First-principles data

a-Ga-Zn-O (cation ratio Ga:Zn = 2:1), Ga atom (bonded to 4 O; 3.80 Å from the defect) at interstitial H (charge -1; as H on metal; nearest metals Zn at 1.6 Å, Ga at 1.9 Å, Ga at 2.9 Å, Ga at 2.9 Å and Ga at 3.0 Å); DFT-r2SCAN (remark: not checked against measurements; a learned potential made the glass; usually not the lowest form at this charge; without the cell's charged background, about 0.2 eV higher per unit of positive charge; with the core hole its sign may differ); initial-state ΔBE(Ga 1s) vs. the Ga mean in the defect-free film: -0.16 eV; initial-state ΔBE(Ga 1s) vs. the same atom without the defect: -0.29 eV
Ge(111), with one H on each top Ge atom, etch step (*Ge)SiH2(OH) + HF(g) + H2O(g) → *GeH + H2O(g) + SiH2F(OH)(g) (HF breaking the last Si-Ge back bond, with H2O as the proton's relay), 1.25 nm² cell; transition-state theory on HSE06-D3(BJ)//r²SCAN+rVV10 with a ωB97M-V cluster correction (remark: r2SCAN+rVV10 missed its lab check on barriers); log10 of the rate constant in s⁻¹ for reaction from the adsorbed state at 25 °C: -7.4; log10 of the rate constant in s⁻¹ for reaction from the adsorbed state at 250 °C: 0.0; log10 of the rate constant in s⁻¹ for reaction from the adsorbed state at 600 °C: 3.9
surface reaction Pt(acac)2(ads) → Pt(CH3C(O)CHC(CH2)O)(acac)(ads) + H(ads) on Pt(111), acac: acetylacetonate; rev-vdW-DF2 (remark: this method puts whole depositions too far uphill); reaction energy at infinite separation of the adsorbed species: -0.35 eV
hafnon (HfSiO4), substitutional vanadium on the hafnium site, charge-state-specific ground-state geometry; DFT-r2SCAN (remark: the supercell may bias an open shell's anisotropy; not checked against measurements); sensitivity of the defect formation energy to biaxial tensile strain in the (001) plane, charge state -2, electron chemical potential at the VBM: -37 meV/%; dE_f/dε for uniaxial stress ∥ [100] (ε > 0 in tension, q = -2, EF = E_VBM, min. over orientations): -26 meV/%; max ∂E_form/∂ε for [100] uniaxial stress, tension positive, maximum taken over orientations, charge state q = -2, εF = VBM: -10 meV/%
β-Si3N4(0001) with surface densities of 6.0 nm⁻² for NH2 and 6.0 nm⁻² for NH, band of the N-H stretch of weakly hydrogen-bonded NH bonded to two Si (3 modes per cell) at the reacting site before the step N-H* + HfI4 → N-HfI3* + HI, lateral cell size 1.5 nm²; r²SCAN+rVV10 (remark: such values missed their lab check in r2SCAN+rVV10; rough for a hydrogen-bonded group); anharmonic frequency (Morse estimate): 3222 cm⁻¹
short-circuited TiN(111)/wz-Al0.67Sc0.33N(0001)/TiN(111) heterostructure with each electrode terminated by its Ti plane, 8 cation planes thick, ordered alloy with zigzag chains of the rarer cation, rock-salt TiN strained to fit the film, abrupt single-domain model, with Ta in place of the metal of the electrode's first plane at its top interface, at the top electrode; r²SCAN+rVV10 (remark: this method missed its lab check; the electrode is strained by up to 5.6%; an electrode reconstructed; includes any change in the interface's bonding); electron barrier change ΔΦn upon polarization switching (away from the electrode minus toward it): -0.83 eV; effective screening length λ_eff: -0.032 Å
monoclinic ZrO2 (P2_1/c), substitutional niobium on the zirconium site complexed with an oxygen self-interstitial, charge 0, spin 1/2, about C1 symmetry, nucleus: O with 2 O at 2.03 to 2.31 Å and 3 Zr at 2.12 to 2.36 Å, part of the defect and with the most spin; DFT-HSE06 (remark: this charge is never the stable one); ¹⁷O hyperfine coupling (Axx + Ayy + Azz)/3: -59.1 MHz; anisotropic ¹⁷O hyperfine coupling constant b (A∥ = a + 2b): -94.9 MHz; ¹⁷O quadrupole coupling constant: -8.34 MHz; EFG asymmetry parameter η: 0.25; ∫(ρ↑ − ρ↓) dV over the atom's Voronoi cell: 0.586 electrons; spin-up minus spin-down s occupation in the atom's PAW sphere: 0.011 electrons
[Sn(H2PO4)2(OH)2(H2O)2] dissolved in water, octahedral, singlet, ligand bound by 2 phosphoryl O, protonated at phosphoryl O ×4; ligand, in any protonation state: phosphate; ωB97M-V/SMD//B3LYP-D4 with 12 explicit outer waters; total outer-water charge (IAO): 0.23 e
interstitial O near the interface of Al2O3 on Si(001), 0.6 Å into the Si from interface 2, the lower (001) face of Si against Al2O3, bonded to 2 Si at charge 0, bonded to 2 Al at charge -2; TASK (remark: one site in one model; shallow levels aren't counted); equilibrium charge state for any Fermi level position in the Si gap: 0.00 e
MgF2 (P4_2/mnm), rutile structure, shear on the (001) plane in the [010] direction, remaining stresses relaxed to zero; DFT-r2SCAN; elastic strain energy per atom at a shear strain of 21%: 86.1 meV atom⁻¹; elastic strain energy per atom at a shear strain of 24.5%: 116.6 meV atom⁻¹; elastic strain energy per atom at a shear strain of 28%: 151.7 meV atom⁻¹; elastic strain energy per atom at a shear strain of 31.5%: 192.4 meV atom⁻¹; elastic strain energy per atom at a shear strain of 33.2%: 217.4 meV atom⁻¹; elastic strain energy per atom at a shear strain of 35%: 247.6 meV atom⁻¹
SiO2 film on (1-100)-oriented 4H-SiC, O atom (bonded to 2 Si at 1.64 to 1.75 Å with an angle of 106°; 3.0 Å from the defect's centre; 2.1 Å into the amorphous SiO2 from the interface) at interstitial H (charge -1; 1.2 Å into the amorphous SiO2 from the interface) in a stack; HSE06 ΔSCF (remark: atoms' shifts narrowly missed their lab check; one small model of the interface; its carriers may lie in a trap of the stack's own; atoms move off their sites; the H stays a proton, with its electrons on the stack's own atoms); O 1s core-level shift relative to the same atom in the defect-free structure: -1.89 eV
wurtzite GaN (P63mc), Fe on Ga's site next to interstitial Be, charge +2, spin 5/2, about Cs symmetry; PBEsol on HSE06 geometries; summed spin population Σρ(Be): 0.02 electrons; summed spin population Σρ(Fe): 3.83 electrons; summed spin population Σρ(Ga): 0.17 electrons; summed spin population Σρ(N): 0.98 electrons